Simulation summary

AlMg5Ni6 in Immm, in the Mg5Pt6Al lattice by r2SCAN meta-GGA => Debye characteristic temperature from elastic data 397.8 K
Hf4S6Se4Zr in P3m1, at 1 gigapascals by HLE16 => CBM effective mass 0.74 mₑ